Relaxed structures from a DFT study of these cases:
- bis(ethylcyclopentadienyl)ruthenium adsorbed on Si0.5Ge0.5(100)-(2×1), with one H on each dimer atom
- the reaction Si-H* + Ru(EtCp)2 → Si-Ru(EtCp)* + EtCpH (Ru(EtCp)2 = bis(ethylcyclopentadienyl)ruthenium) on Si0.5Ge0.5(100)-(2×1), with one H on each dimer atom
- the reaction Ge-H* + Ru(EtCp)2 → Ge-Ru(EtCp)* + EtCpH (Ru(EtCp)2 = bis(ethylcyclopentadienyl)ruthenium) on Si0.5Ge0.5(100)-(2×1), with one H on each dimer atom

They can include metastable forms and reference structures, such as a clean host or a free molecule. Learned potentials proposed many of the starting structures, and made any amorphous part.

A slab (C14Ge28H42RuSi28), relaxed in r2SCAN+rVV10 with the first 32 atoms held:
113
Lattice="11.0667 0 0 0 11.0667 0 0 0 32.5" pbc="T T F"
H 3.598 0.842 6.015
H 9.121 0.841 6.006
H 4.704 1.916 6.021
H 10.257 1.954 6.036
H 0.807 3.582 6.037
H 6.372 3.599 6.017
H 1.93 4.685 6.029
H 7.483 4.721 6.046
H 9.133 6.326 6.044
H 3.584 6.371 6
H 4.724 7.488 6.036
H 10.237 7.505 6.044
H 0.831 9.102 6.049
H 6.342 9.119 6.042
H 1.928 10.234 6.017
H 7.467 10.225 6.018
Ge 2.767 0 6.959
Ge 8.3 0 6.959
Si 0 2.767 6.959
Ge 5.533 2.767 6.959
Ge 2.767 5.533 6.959
Si 8.3 5.533 6.959
Si 0 8.3 6.959
Si 5.533 8.3 6.959
Si 1.383 1.383 8.343
Ge 6.917 1.383 8.343
Si 4.15 4.15 8.343
Ge 9.683 4.15 8.343
Si 1.383 6.917 8.343
Si 6.917 6.917 8.343
Ge 4.15 9.683 8.343
Ge 9.683 9.683 8.343
Si 2.724 2.807 9.675
Si 0.05 5.512 9.702
Ge 5.533 5.534 9.722
Ge 2.753 8.28 9.741
Si 8.258 8.302 9.69
Si 5.549 11.046 9.714
Ge 11.064 0.046 9.761
Ge 8.334 2.739 9.785
Ge 4.118 1.383 10.983
Ge 9.665 6.897 10.986
Si 1.367 4.13 11.136
Si 6.937 4.161 11.056
Si 1.396 9.703 11.057
Si 9.715 1.4 11.231
Ge 4.161 6.922 11.221
Ge 6.903 9.665 11.17
Ge 5.539 2.773 12.358
Si 8.282 5.538 12.357
Ge 11.052 8.323 12.36
Si 2.771 11.058 12.358
Si 0.035 2.769 12.582
Ge 2.728 5.496 12.615
Si 5.533 8.306 12.644
Ge 8.337 11.06 12.633
Si 1.46 1.293 13.819
Si 6.988 6.833 13.837
Si 4.078 9.777 13.846
Ge 6.826 1.437 13.932
Ge 4.232 4.078 13.934
Ge 9.631 4.237 13.862
Ge 1.283 6.99 13.931
Si 9.778 9.608 13.903
Si 4.992 0.46 15.117
Ge 3.263 2.189 15.137
Si 6.068 5.072 15.111
Si 10.52 6.057 15.141
Ge 8.788 7.785 15.111
Ge 2.256 8.883 15.13
Si 0.502 10.599 15.059
Ge 7.777 3.315 15.166
H 0.133 11.024 16.439
H 5.342 0.049 16.51
H 5.718 5.488 16.502
H 10.869 5.667 16.538
H 8.327 8.166 16.524
H 2.846 2.571 16.563
H 8.181 2.943 16.601
H 2.644 8.549 16.581
H 0.318 2.313 16.943
H 8.67 10.825 16.943
H 10.547 9.044 17.589
H 1.764 0.09 18.031
C 0.166 2.435 18.006
C 8.617 10.929 18.018
H 9.627 3.996 18.101
H 7.024 1.414 18.296
H 2.901 1.316 18.536
C 10.301 3.329 18.617
C 7.744 0.739 18.733
H 8.869 7.491 18.681
C 10.36 9.077 18.667
C 2.006 0.768 18.856
H 10.53 6.92 18.894
C 0.881 1.741 19.04
C 9.407 10.194 18.963
C 9.832 7.722 19.143
H 0.261 9.27 19.138
Ru 9.809 1.278 19.187
H 3.086 10.271 19.896
C 10.423 3.191 20.031
C 7.986 0.554 20.128
C 2.338 11.036 20.11
H 9.687 7.72 20.225
C 0.368 2.217 20.29
C 9.011 10.636 20.268
H 1.447 10.546 20.508
H 9.854 3.729 20.773
H 2.739 0.614 20.894
H 7.483 1.068 20.933
H 9.413 10.271 21.202
H 0.691 1.893 21.267

A slab (C14Ge28H42RuSi28), relaxed in r2SCAN+rVV10 with the first 32 atoms held:
113
Lattice="11.0667 0 0 0 11.0667 0 0 0 32.5" pbc="T T F"
H 3.598 0.842 6.015
H 9.121 0.841 6.006
H 4.704 1.916 6.021
H 10.257 1.954 6.036
H 0.807 3.582 6.037
H 6.372 3.599 6.017
H 1.93 4.685 6.029
H 7.483 4.721 6.046
H 9.133 6.326 6.044
H 3.584 6.371 6
H 4.724 7.488 6.036
H 10.237 7.505 6.044
H 0.831 9.102 6.049
H 6.342 9.119 6.042
H 1.928 10.234 6.017
H 7.467 10.225 6.018
Ge 2.767 0 6.959
Ge 8.3 0 6.959
Si 0 2.767 6.959
Ge 5.533 2.767 6.959
Ge 2.767 5.533 6.959
Si 8.3 5.533 6.959
Si 0 8.3 6.959
Si 5.533 8.3 6.959
Si 1.383 1.383 8.343
Ge 6.917 1.383 8.343
Si 4.15 4.15 8.343
Ge 9.683 4.15 8.343
Si 1.383 6.917 8.343
Si 6.917 6.917 8.343
Ge 4.15 9.683 8.343
Ge 9.683 9.683 8.343
Si 2.724 2.806 9.674
Si 0.05 5.511 9.701
Ge 5.534 5.533 9.723
Ge 2.753 8.279 9.741
Si 8.258 8.304 9.688
Si 5.551 11.047 9.713
Ge 11.062 0.047 9.762
Ge 8.332 2.741 9.788
Ge 4.121 1.385 10.984
Ge 9.663 6.896 10.981
Si 1.362 4.123 11.133
Si 6.934 4.162 11.064
Si 1.395 9.702 11.055
Si 9.713 1.4 11.234
Ge 4.163 6.921 11.22
Ge 6.91 9.673 11.169
Ge 5.539 2.77 12.369
Si 8.281 5.544 12.36
Ge 11.051 8.318 12.354
Si 2.77 11.06 12.352
Si 0.031 2.765 12.588
Ge 2.726 5.487 12.604
Si 5.543 8.312 12.633
Ge 8.339 11.064 12.647
Si 1.459 1.285 13.822
Si 6.99 6.848 13.839
Si 4.089 9.781 13.828
Ge 4.22 4.077 13.936
Ge 9.624 4.239 13.864
Ge 1.283 6.976 13.915
Si 9.787 9.602 13.906
Ge 6.829 1.444 13.956
Si 4.985 0.46 15.118
Ge 3.253 2.185 15.144
Si 6.047 5.095 15.1
Si 10.524 6.055 15.139
Ge 8.797 7.786 15.125
Ge 2.281 8.859 15.097
Si 0.529 10.569 15.056
Ge 7.754 3.349 15.173
H 5.314 0.037 16.51
H 5.699 5.51 16.492
H 10.874 5.666 16.539
H 2.682 8.513 16.543
H 8.645 10.843 16.502
H 0.209 10.925 16.463
H 2.826 2.544 16.576
H 8.134 3.053 16.627
H 8.367 8.17 16.55
H 10.387 1.658 17.372
C 8.611 0.287 17.454
C 9.537 1.273 17.918
H 0.653 8.997 18.073
H 2.48 10.581 18.112
H 1.485 0.957 18.301
H 6.793 10.483 18.428
C 7.627 0.1 18.471
H 9.502 4.357 18.536
C 2.238 0.337 18.789
H 9.456 7.735 18.797
H 3.144 0.932 18.92
C 0.114 9.15 18.996
C 9.137 1.699 19.223
Ru 9.584 10.622 19.26
C 9.982 8.477 19.38
C 7.951 0.969 19.558
C 9.27 4.173 19.587
H 8.186 4.245 19.704
H 10.86 2.744 19.893
C 9.774 2.792 20.017
C 0.487 10.053 20.045
C 1.724 10.892 20.129
H 9.732 4.965 20.179
H 7.401 1.061 20.484
H 2.51 10.299 20.614
C 9.6 8.96 20.668
H 1.527 0.669 20.796
H 9.571 2.634 21.08
C 10.568 9.928 21.075
H 8.733 8.651 21.231
H 10.565 10.479 22.004

A slab (C14Ge28H42RuSi28), relaxed in r2SCAN+rVV10 with the first 32 atoms held:
113
Lattice="11.0667 0 0 0 11.0667 0 0 0 32.5" pbc="T T F"
H 3.598 0.842 6.015
H 9.121 0.841 6.006
H 4.704 1.916 6.021
H 10.257 1.954 6.036
H 0.807 3.582 6.037
H 6.372 3.599 6.017
H 1.93 4.685 6.029
H 7.483 4.721 6.046
H 9.133 6.326 6.044
H 3.584 6.371 6
H 4.724 7.488 6.036
H 10.237 7.505 6.044
H 0.831 9.102 6.049
H 6.342 9.119 6.042
H 1.928 10.234 6.017
H 7.467 10.225 6.018
Ge 2.767 0 6.959
Ge 8.3 0 6.959
Si 0 2.767 6.959
Ge 5.533 2.767 6.959
Ge 2.767 5.533 6.959
Si 8.3 5.533 6.959
Si 0 8.3 6.959
Si 5.533 8.3 6.959
Si 1.383 1.383 8.343
Ge 6.917 1.383 8.343
Si 4.15 4.15 8.343
Ge 9.683 4.15 8.343
Si 1.383 6.917 8.343
Si 6.917 6.917 8.343
Ge 4.15 9.683 8.343
Ge 9.683 9.683 8.343
Si 2.724 2.808 9.676
Si 0.05 5.513 9.704
Ge 5.532 5.534 9.72
Ge 2.753 8.277 9.74
Si 8.259 8.302 9.69
Si 5.549 11.047 9.715
Ge 11.064 0.046 9.76
Ge 8.334 2.741 9.785
Ge 4.118 1.385 10.986
Ge 9.667 6.9 10.99
Si 1.367 4.131 11.138
Si 6.936 4.164 11.056
Si 1.394 9.699 11.054
Si 9.717 1.402 11.228
Ge 4.158 6.917 11.22
Ge 6.904 9.666 11.169
Ge 5.541 2.777 12.36
Si 8.28 5.543 12.358
Ge 11.057 8.323 12.368
Si 2.764 11.056 12.352
Si 0.036 2.769 12.583
Ge 2.726 5.494 12.623
Si 5.532 8.302 12.635
Ge 8.343 11.062 12.629
Si 1.457 1.288 13.819
Si 6.982 6.837 13.838
Si 4.076 9.77 13.829
Ge 6.835 1.438 13.928
Ge 4.23 4.074 13.944
Ge 9.631 4.242 13.859
Ge 1.285 6.989 13.946
Si 9.779 9.614 13.906
Si 5.002 0.445 15.093
Ge 3.272 2.165 15.124
Si 6.066 5.074 15.113
Si 10.503 6.069 15.138
Ge 8.782 7.797 15.11
Ge 2.26 8.89 15.131
Si 0.504 10.598 15.07
Ge 7.776 3.323 15.163
H 5.347 0.032 16.486
H 5.737 5.478 16.51
H 10.807 5.696 16.546
H 8.357 8.166 16.54
H 0.16 11.001 16.466
H 2.891 2.521 16.561
H 8.172 2.988 16.612
H 2.205 4.739 16.648
H 2.651 8.585 16.584
H 0.282 3.201 16.727
H 3.946 6.632 17.433
H 5.243 2.549 17.517
C 2.291 5.138 17.648
C 0.249 2.789 17.74
H 10.403 2.196 17.823
H 1.102 2.119 17.854
C 3.213 6.149 18.059
H 3.058 0.964 18.165
C 5.08 2.85 18.542
H 10.459 4.53 18.655
C 0.274 3.888 18.79
H 6.499 4.564 18.787
C 1.486 4.767 18.773
C 3.404 0.963 19.203
C 5.755 3.911 19.216
Ru 3.62 4.344 19.204
H 4.09 0.109 19.283
C 2.989 6.409 19.445
C 4.183 2.215 19.461
H 0.17 3.453 19.789
C 1.934 5.553 19.883
H 1.65 10.941 19.861
C 2.229 0.752 20.15
H 1.567 1.619 20.141
H 3.524 7.123 20.051
C 5.272 3.949 20.559
C 4.303 2.91 20.707
H 1.519 5.515 20.879
H 2.57 0.602 21.176
H 5.584 4.64 21.326
H 3.764 2.679 21.612

A slab (C14Ge28H42RuSi28), relaxed in r2SCAN+rVV10 with the first 32 atoms held:
113
Lattice="11.0667 0 0 0 11.0667 0 0 0 32.5" pbc="T T F"
H 3.598 0.842 6.015
H 9.121 0.841 6.006
H 4.704 1.916 6.021
H 10.257 1.954 6.036
H 0.807 3.582 6.037
H 6.372 3.599 6.017
H 1.93 4.685 6.029
H 7.483 4.721 6.046
H 9.133 6.326 6.044
H 3.584 6.371 6
H 4.724 7.488 6.036
H 10.237 7.505 6.044
H 0.831 9.102 6.049
H 6.342 9.119 6.042
H 1.928 10.234 6.017
H 7.467 10.225 6.018
Ge 2.767 0 6.959
Ge 8.3 0 6.959
Si 0 2.767 6.959
Ge 5.533 2.767 6.959
Ge 2.767 5.533 6.959
Si 8.3 5.533 6.959
Si 0 8.3 6.959
Si 5.533 8.3 6.959
Si 1.383 1.383 8.343
Ge 6.917 1.383 8.343
Si 4.15 4.15 8.343
Ge 9.683 4.15 8.343
Si 1.383 6.917 8.343
Si 6.917 6.917 8.343
Ge 4.15 9.683 8.343
Ge 9.683 9.683 8.343
Si 2.72 2.809 9.677
Si 0.051 5.511 9.705
Ge 5.535 5.529 9.723
Ge 2.752 8.275 9.74
Si 8.258 8.302 9.684
Si 5.548 11.048 9.713
Ge 0.001 0.048 9.761
Ge 8.337 2.741 9.787
Ge 4.113 1.383 10.983
Ge 9.663 6.9 10.981
Si 1.365 4.127 11.146
Si 6.943 4.164 11.063
Si 1.395 9.699 11.054
Si 9.733 1.416 11.232
Ge 4.147 6.903 11.22
Ge 6.907 9.666 11.161
Ge 5.533 2.777 12.356
Si 8.294 5.542 12.363
Ge 11.048 8.323 12.356
Si 2.766 11.054 12.356
Ge 8.355 0.002 12.606
Si 0.038 2.785 12.616
Ge 2.703 5.496 12.642
Si 5.528 8.292 12.613
Si 1.473 1.285 13.842
Si 6.977 6.839 13.815
Si 4.083 9.749 13.813
Ge 6.848 1.435 13.897
Ge 9.663 4.307 13.906
Si 9.778 9.624 13.887
Ge 4.217 4.055 13.957
Ge 1.212 6.974 13.956
Si 5.051 0.402 15.065
Ge 7.777 3.327 15.127
Si 6.062 5.076 15.094
Ge 8.754 7.826 15.082
Ge 2.265 8.859 15.106
Si 0.512 10.581 15.068
Ge 3.327 2.102 15.151
Si 10.493 6.104 15.346
H 1.579 4.599 15.539
H 10.693 2.877 16.276
H 8.184 8.311 16.429
C 1.332 4.283 16.543
H 5.734 5.491 16.496
H 0.158 10.981 16.467
H 5.41 11.057 16.457
H 3.002 2.323 16.632
H 8.135 2.965 16.583
H 2.674 8.543 16.558
C 0.343 3.339 16.941
H 0.791 6.732 16.958
Ru 11.032 5.538 17.584
H 8.072 5.838 17.647
C 2.036 4.618 17.735
H 2.89 5.28 17.764
H 9.644 7.997 17.987
C 0.732 2.811 18.241
C 8.935 5.897 18.295
C 9.75 7.049 18.486
H 8.871 2.913 18.598
C 1.754 3.573 18.729
H 6.699 4.109 18.738
H 0.218 2.017 18.764
C 9.344 4.887 19.242
C 10.758 6.703 19.434
C 8.677 3.566 19.454
C 7.164 3.699 19.636
H 6.714 2.723 19.825
H 0.464 7.36 19.802
H 3.293 2.71 19.892
H 3.808 5.129 19.937
C 10.455 5.388 19.927
C 2.468 3.421 20.033
H 9.125 3.081 20.325
H 6.923 4.358 20.473
C 3.044 4.717 20.598
H 11.03 4.842 20.66
H 2.273 5.479 20.723
H 1.798 2.95 20.759
H 3.508 4.541 21.569

A slab (C14Ge28H42RuSi28), relaxed in r2SCAN+rVV10 with the first 32 atoms held:
113
Lattice="11.0667 0 0 0 11.0667 0 0 0 32.5" pbc="T T F"
H 3.598 0.842 6.015
H 9.121 0.841 6.006
H 4.704 1.916 6.021
H 10.257 1.954 6.036
H 0.807 3.582 6.037
H 6.372 3.599 6.017
H 1.93 4.685 6.029
H 7.483 4.721 6.046
H 9.133 6.326 6.044
H 3.584 6.371 6
H 4.724 7.488 6.036
H 10.237 7.505 6.044
H 0.831 9.102 6.049
H 6.342 9.119 6.042
H 1.928 10.234 6.017
H 7.467 10.225 6.018
Ge 2.767 0 6.959
Ge 8.3 0 6.959
Si 0 2.767 6.959
Ge 5.533 2.767 6.959
Ge 2.767 5.533 6.959
Si 8.3 5.533 6.959
Si 0 8.3 6.959
Si 5.533 8.3 6.959
Si 1.383 1.383 8.343
Ge 6.917 1.383 8.343
Si 4.15 4.15 8.343
Ge 9.683 4.15 8.343
Si 1.383 6.917 8.343
Si 6.917 6.917 8.343
Ge 4.15 9.683 8.343
Ge 9.683 9.683 8.343
Si 2.725 2.809 9.672
Si 0.05 5.513 9.702
Ge 5.534 5.533 9.722
Ge 2.755 8.277 9.744
Si 8.258 8.302 9.687
Si 5.55 11.045 9.714
Ge 11.065 0.044 9.76
Ge 8.331 2.741 9.788
Ge 4.119 1.388 10.979
Ge 9.662 6.898 10.985
Si 1.372 4.132 11.133
Si 6.933 4.164 11.064
Si 1.396 9.701 11.057
Si 9.715 1.397 11.228
Ge 4.165 6.918 11.226
Ge 6.902 9.66 11.168
Si 2.771 11.063 12.348
Ge 5.533 2.773 12.366
Si 8.277 5.546 12.362
Ge 11.051 8.32 12.36
Si 0.04 2.769 12.57
Ge 2.734 5.492 12.622
Ge 8.336 11.051 12.627
Si 5.538 8.302 12.651
Si 1.46 1.296 13.81
Ge 9.64 4.237 13.842
Si 4.076 9.781 13.831
Ge 6.828 1.427 13.925
Si 6.991 6.833 13.864
Ge 1.288 6.989 13.929
Si 9.773 9.603 13.904
Ge 4.233 4.075 13.959
Si 0.496 10.605 15.044
Si 4.994 0.455 15.113
Ge 3.256 2.175 15.149
Ge 7.796 3.302 15.144
Si 6.09 5.049 15.123
Si 10.529 6.044 15.135
Ge 8.807 7.779 15.13
Ge 2.249 8.899 15.106
H 0.153 11.021 16.439
H 5.348 0.041 16.504
H 5.782 5.409 16.533
H 10.867 5.629 16.528
H 2.819 2.504 16.587
H 8.206 2.959 16.587
H 8.396 8.153 16.562
H 2.633 8.631 16.563
H 5.212 8.558 16.551
H 3.415 6.671 17.282
C 5.192 8.024 17.49
C 4.237 7.036 17.881
H 0.207 8.822 17.997
H 2.045 10.393 18.06
H 1.195 7.371 18.167
H 4.239 3.942 18.406
C 6.126 8.174 18.559
H 6.966 8.852 18.576
H 10.586 7.379 18.739
C 0.429 7.977 18.654
H 4.296 0.547 18.882
C 2.556 10.209 18.994
C 4.568 6.571 19.191
Ru 4.137 8.717 19.268
C 3.748 10.862 19.43
C 4.407 4.09 19.475
C 5.741 7.28 19.605
H 5.481 4.006 19.656
H 2.807 5.516 19.737
C 3.884 5.459 19.919
H 3.904 3.282 20.011
C 0.904 8.444 20.024
C 2.146 9.279 20.004
H 0.105 9.025 20.503
H 6.242 7.16 20.555
H 1.078 7.579 20.67
C 4.086 10.343 20.717
H 4.029 5.585 20.995
C 3.101 9.371 21.067
H 4.938 10.631 21.313
H 3.073 8.795 21.981

A slab (C14Ge28H42RuSi28), relaxed in r2SCAN+rVV10 with the first 32 atoms held:
113
Lattice="11.0667 0 0 0 11.0667 0 0 0 32.5" pbc="T T F"
H 3.598 0.842 6.015
H 9.121 0.841 6.006
H 4.704 1.916 6.021
H 10.257 1.954 6.036
H 0.807 3.582 6.037
H 6.372 3.599 6.017
H 1.93 4.685 6.029
H 7.483 4.721 6.046
H 9.133 6.326 6.044
H 3.584 6.371 6
H 4.724 7.488 6.036
H 10.237 7.505 6.044
H 0.831 9.102 6.049
H 6.342 9.119 6.042
H 1.928 10.234 6.017
H 7.467 10.225 6.018
Ge 2.767 0 6.959
Ge 8.3 0 6.959
Si 0 2.767 6.959
Ge 5.533 2.767 6.959
Ge 2.767 5.533 6.959
Si 8.3 5.533 6.959
Si 0 8.3 6.959
Si 5.533 8.3 6.959
Si 1.383 1.383 8.343
Ge 6.917 1.383 8.343
Si 4.15 4.15 8.343
Ge 9.683 4.15 8.343
Si 1.383 6.917 8.343
Si 6.917 6.917 8.343
Ge 4.15 9.683 8.343
Ge 9.683 9.683 8.343
Si 2.723 2.808 9.678
Si 0.055 5.508 9.703
Ge 5.531 5.532 9.721
Ge 2.751 8.276 9.741
Si 8.259 8.302 9.687
Si 5.548 11.049 9.71
Ge 0 0.048 9.76
Ge 8.331 2.745 9.789
Ge 4.118 1.383 10.985
Ge 9.67 6.896 10.98
Si 1.368 4.128 11.147
Si 6.925 4.162 11.066
Si 1.399 9.704 11.055
Si 9.73 1.416 11.228
Ge 4.146 6.903 11.222
Ge 6.904 9.669 11.16
Ge 5.517 2.779 12.376
Si 8.284 5.541 12.351
Ge 11.058 8.321 12.354
Si 2.772 11.058 12.358
Ge 8.348 0.008 12.604
Si 0.057 2.765 12.608
Ge 2.728 5.472 12.648
Si 5.523 8.299 12.613
Si 6.973 6.844 13.805
Si 4.086 9.762 13.822
Si 1.514 1.298 13.852
Ge 6.844 1.44 13.908
Ge 9.638 4.259 13.872
Ge 1.272 6.987 13.944
Si 9.776 9.628 13.872
Ge 4.196 4.021 14.003
Si 0.501 10.596 15.044
Si 5.049 0.414 15.085
Si 6.059 5.085 15.078
Si 10.461 6.128 15.142
Ge 8.746 7.839 15.071
Ge 2.262 8.884 15.119
Ge 7.769 3.331 15.152
Ge 3.29 2.113 15.337
H 1.154 3.714 15.581
H 0.118 10.967 16.442
H 5.513 10.986 16.418
H 5.756 5.542 16.466
H 8.317 8.214 16.5
H 8.152 2.989 16.61
C 1.342 3.949 16.619
H 3.152 5.242 16.57
H 10.709 5.848 16.581
H 2.66 8.554 16.573
H 1.641 1.486 16.846
C 2.364 4.786 17.154
Ru 2.514 2.516 17.645
H 10.697 2.998 17.655
C 0.527 3.595 17.734
H 3.728 11.005 17.815
H 5.411 2.021 18.099
C 3.576 0.798 18.447
H 4.884 5.154 18.429
C 1.904 5.269 18.452
C 4.456 1.912 18.592
H 6.266 4.146 18.835
C 0.795 4.561 18.812
H 2.423 6.002 19.054
C 2.436 1.051 19.266
C 5.473 4.765 19.259
H 1.584 0.399 19.381
C 3.932 2.776 19.62
H 9.38 3.406 19.574
H 5.947 5.605 19.768
C 2.693 2.254 20.007
H 10.458 5.592 20.015
C 11.065 4.681 20.073
C 4.594 3.975 20.217
H 10.691 2.557 20.384
C 10.141 3.499 20.351
H 3.823 4.622 20.644
H 2.02 2.71 20.718
H 0.675 4.839 20.921
H 5.2 3.629 21.064
H 9.626 3.626 21.304

A slab (C7Ge28H32RuSi28), relaxed in r2SCAN+rVV10 with the first 32 atoms held:
96
Lattice="11.0667 0 0 0 11.0667 0 0 0 32.5" pbc="T T F"
H 3.598 0.842 6.015
H 9.121 0.841 6.006
H 4.704 1.916 6.021
H 10.257 1.954 6.036
H 0.807 3.582 6.037
H 6.372 3.599 6.017
H 1.93 4.685 6.029
H 7.483 4.721 6.046
H 9.133 6.326 6.044
H 3.584 6.371 6
H 4.724 7.488 6.036
H 10.237 7.505 6.044
H 0.831 9.102 6.049
H 6.342 9.119 6.042
H 1.928 10.234 6.017
H 7.467 10.225 6.018
Ge 2.767 0 6.959
Ge 8.3 0 6.959
Si 0 2.767 6.959
Ge 5.533 2.767 6.959
Ge 2.767 5.533 6.959
Si 8.3 5.533 6.959
Si 0 8.3 6.959
Si 5.533 8.3 6.959
Si 1.383 1.383 8.343
Ge 6.917 1.383 8.343
Si 4.15 4.15 8.343
Ge 9.683 4.15 8.343
Si 1.383 6.917 8.343
Si 6.917 6.917 8.343
Ge 4.15 9.683 8.343
Ge 9.683 9.683 8.343
Si 2.731 2.805 9.679
Si 0.035 5.517 9.694
Ge 5.535 5.531 9.721
Ge 2.754 8.282 9.742
Si 8.256 8.301 9.692
Si 5.544 11.048 9.725
Ge 0.004 0.043 9.758
Ge 8.343 2.736 9.78
Ge 4.146 1.415 11.012
Si 6.959 4.17 11.046
Ge 9.663 6.903 10.997
Si 1.348 4.132 11.106
Si 1.411 9.718 11.064
Si 9.724 1.394 11.225
Ge 4.151 6.909 11.219
Ge 6.893 9.648 11.178
Si 2.783 0.018 12.373
Ge 5.593 2.808 12.393
Si 8.274 5.54 12.369
Ge 11.057 8.335 12.354
Si 0.045 2.769 12.574
Ge 2.691 5.486 12.586
Ge 8.344 11.05 12.613
Si 5.527 8.268 12.658
Si 1.449 1.299 13.843
Ge 9.638 4.233 13.848
Si 4.081 9.768 13.837
Ge 6.863 1.425 13.935
Ge 4.084 3.964 13.866
Si 6.945 6.765 13.878
Ge 1.278 6.989 13.92
Si 9.764 9.598 13.896
Si 5.029 0.445 15.092
Si 10.504 6.064 15.123
Ge 8.764 7.781 15.088
Ge 2.245 8.895 15.114
Si 0.472 10.595 15.063
Ge 3.235 2.098 15.195
Ge 7.841 3.249 15.207
Si 6.286 5.135 15.51
Ru 4.363 4.018 16.354
H 5.402 0.017 16.476
H 10.846 5.673 16.527
H 8.369 8.167 16.525
H 0.132 10.991 16.463
H 8.361 2.816 16.594
H 2.643 8.559 16.567
H 6.998 5.791 16.673
H 2.385 6.091 16.708
C 2.997 5.398 17.265
H 1.672 3.605 17.471
C 2.613 4.085 17.69
H 4.848 6.586 17.696
C 4.303 5.659 17.796
C 3.708 3.515 18.394
C 4.763 4.491 18.476
H 6.819 4.929 18.745
H 3.748 2.517 18.805
H 6.361 3.287 19.171
C 6.041 4.331 19.226
C 5.887 4.755 20.69
H 5.586 5.802 20.76
H 5.128 4.154 21.193
H 6.828 4.634 21.227

A slab (C7Ge28H32RuSi28), relaxed in r2SCAN+rVV10 with the first 32 atoms held:
96
Lattice="11.0667 0 0 0 11.0667 0 0 0 32.5" pbc="T T F"
H 3.598 0.842 6.015
H 9.121 0.841 6.006
H 4.704 1.916 6.021
H 10.257 1.954 6.036
H 0.807 3.582 6.037
H 6.372 3.599 6.017
H 1.93 4.685 6.029
H 7.483 4.721 6.046
H 9.133 6.326 6.044
H 3.584 6.371 6
H 4.724 7.488 6.036
H 10.237 7.505 6.044
H 0.831 9.102 6.049
H 6.342 9.119 6.042
H 1.928 10.234 6.017
H 7.467 10.225 6.018
Ge 2.767 0 6.959
Ge 8.3 0 6.959
Si 0 2.767 6.959
Ge 5.533 2.767 6.959
Ge 2.767 5.533 6.959
Si 8.3 5.533 6.959
Si 0 8.3 6.959
Si 5.533 8.3 6.959
Si 1.383 1.383 8.343
Ge 6.917 1.383 8.343
Si 4.15 4.15 8.343
Ge 9.683 4.15 8.343
Si 1.383 6.917 8.343
Si 6.917 6.917 8.343
Ge 4.15 9.683 8.343
Ge 9.683 9.683 8.343
Si 2.732 2.804 9.678
Si 0.036 5.517 9.692
Ge 5.533 5.532 9.721
Ge 2.754 8.281 9.743
Si 8.256 8.302 9.692
Si 5.544 11.048 9.725
Ge 0.004 0.043 9.758
Ge 8.342 2.736 9.78
Ge 4.147 1.414 11.013
Si 6.956 4.17 11.046
Ge 9.664 6.904 10.995
Si 1.35 4.133 11.104
Si 1.411 9.718 11.065
Si 9.724 1.394 11.225
Ge 4.149 6.908 11.221
Ge 6.893 9.648 11.179
Si 2.783 0.019 12.374
Ge 5.59 2.809 12.397
Si 8.274 5.541 12.364
Ge 11.058 8.334 12.355
Si 0.049 2.769 12.569
Ge 2.689 5.483 12.589
Ge 8.343 11.053 12.614
Si 5.526 8.269 12.66
Si 1.454 1.304 13.844
Ge 9.643 4.234 13.838
Si 4.08 9.77 13.839
Ge 6.863 1.428 13.94
Ge 4.076 3.956 13.874
Si 6.947 6.765 13.875
Ge 1.278 6.988 13.925
Si 9.766 9.602 13.894
Si 5.024 0.449 15.095
Si 10.495 6.067 15.117
Ge 8.761 7.788 15.083
Ge 2.244 8.893 15.118
Si 0.474 10.598 15.061
Ge 3.219 2.096 15.234
Ge 7.86 3.249 15.203
Si 6.311 5.134 15.517
Ru 4.386 4.03 16.354
H 5.398 0.004 16.474
H 10.818 5.671 16.524
H 8.365 8.172 16.519
H 0.133 10.995 16.461
H 8.393 2.809 16.583
H 2.637 8.553 16.571
H 7.003 5.805 16.682
H 2.076 5.703 16.771
C 2.867 5.2 17.306
H 4.49 6.745 17.361
C 4.154 5.752 17.618
H 1.947 3.236 17.868
C 2.793 3.905 17.913
H 6.191 1.914 18.056
C 4.887 4.763 18.343
C 4.044 3.611 18.52
H 5.9 4.868 18.699
H 3.793 1.534 18.79
C 5.884 1.977 19.102
C 4.406 2.336 19.21
H 6.08 1.012 19.569
H 6.515 2.72 19.593
H 4.122 2.419 20.266
